Calculated properties

We ran PBE0-D3(BJ)//ωB97X-D3(BJ) on the dipolar dissociation (DD) channel e⁻ + Hf(OH)$_4$ → [OH]⁻ + [Hf(OH)$_3$]⁺ + e⁻ (gas phase) (remark: not checked against measurements) and found that its reaction threshold energy from thermochemistry at 0 K is 10.31 eV.
We ran r2SCAN+rVV10 on Sr-doped polar orthorhombic Hf$_{0.5}$Zr$_{0.5}$O$_2$ (Pca2₁) with Sr on 3.12% of cation sites and charge-compensating vacancies on 1.56% of O sites ((001)-oriented film at -1% biaxial strain, single Zr$_{16}$Hf$_{15}$SrO$_{63}$ special quasirandom structure) and found that its crystallographic density is 8.151 g/cm³ and its effective polar phonon wavenumber is 313 1/cm.
We ran PBEsol + dilute-defect thermodynamics on scandium monosilicide in Cmcm (Si excess of 0.2 at.%) (remark: the same calculation in r2SCAN missed its lab check on diffusion in compounds) and found that its apparent activation energy for diffusion parallel to c by the Sc vacancy mechanism at 300 °C, formation and migration energies combined is 3.20 eV, its apparent activation energy for diffusion parallel to c by the Si vacancy mechanism at 300 °C, formation and migration energies combined is 4.17 eV, its E$_a$ = E$_f$ + E$_m$ for diffusion along [001] mediated by Sc antisite-vacancy pairs at 300 °C, effective value is 10.96 eV, its total effective activation energy along c for diffusion by vacancy pairs (divacancies) at 300 °C, formation plus migration is 5.01 eV, its c-axis effective activation energy for diffusion mediated by Sc interstitials at 300 °C, E$_f$ + E$_m$ is 7.61 eV and its c-axis effective activation energy for diffusion mediated by Si interstitials at 300 °C, E$_f$ + E$_m$ is 3.17 eV.
When an O atom (bonded to 1 In, 2 Ga and 1 Zn; 3.23 Å from the defect) at interstitial H (charge -1; as H on metal; nearest metals In at 1.9 Å, In at 2.0 Å, In at 2.2 Å, Zn at 2.9 Å and Ga at 3.2 Å) in amorphous In-Ga-Zn oxide (In:Ga:Zn = 2:2:1) is calculated with r²SCAN (remark: not checked against measurements; a learned potential made the glass; usually not the lowest form at this charge; without the cell's charged background, about 0.2 eV higher per unit of positive charge; with the core hole its sign may differ), the initial-state contribution to the O 1s binding energy shift from the average over O atoms in the defect-free film is -0.15 eV and the initial-state chemical shift of the O 1s XPS binding energy from the same atom's defect-free value is -0.06 eV.